Simulation summary

Task: estimate the DFT (r2SCAN) result for Zr2NiAu (Amm2).
Answer: theoretical energy gap including spin-orbit interaction 0.00 eV